Calculated properties

VTe₄ [P4/nbm, #125]
functional: LDA
net magnetic moment: 0.23 μB per atom

(10-11)-oriented lonsdaleite Si surface, 7.3 Å film with H-terminated surfaces
functional: HSE12s
computed smallest direct gap: 2.078 eV
observed: bulk Si (Fd-3m): smallest direct gap 3.4 eV (298 K, at Γ)